Calculated properties

Task: estimate the rev-vdW-DF2 result for substitutional Sc at the Co site 0.1 Å below the Co/Si-terminated CoSi(100) surface (Sc does not stay on-site when relaxed) (remark: this method missed its lab check on pure metals).
Answer: segregation energy E_seg with respect to the same type of site at a depth of 4.3 Å (negative if this site is favoured) -2.39 eV